Al4 Cd1 S1 Sb4 in R3m, no. 160 was studied in r2SCAN, where its hole effective mass mh* harmonically averaged over directions equals 0.233 m_0. NaBaAgSnTe2S2 in C2 was studied in rev-vdW-DF2, where its volume equals 29.5 Å³/atom. CuSi in Immm was studied in HSE06, where its minimum optical phonon frequency ω_min at the Γ point (imaginary modes negative) equals 66.80 cm^-1. Within PBEsol, Pd1 Pt2 Y1 in Cmmm, no. 65 is found to have a N(E) within ~0.4 eV of EF of 0.674 states/eV per atom.